DFT results

Q: What does DFT-PBE give for GaSbBN3 [P3m1]?
A: The volume is 11.2 Å3/atom.

Task: estimate the PBE+D3(BJ) result for ordered GaTe<sub>0.125</sub>Se<sub>0.875</sub> [P3m1].
Answer: volume 25.3 Å3/atom